First-principles data

Al₃CrTi₁₂ (space group P6̄m2, No. 187) by DFT (r2SCAN) → highest magnetic moment on any atom 3.10 μ_B, magnetization 0.00 T, magnitude of the spin polarisation P at the Fermi energy 0.00 %, energy change from FM to the most stable non-FM ordering -29.5 meV per magnetic atom
CuAsF5 (space group Cc) by r2SCAN+rVV10 → highest magnetic moment on any atom 0.72 μ_B, magnetization 0.00 T, energy change from FM to the most stable non-FM ordering -93 meV per magnetic atom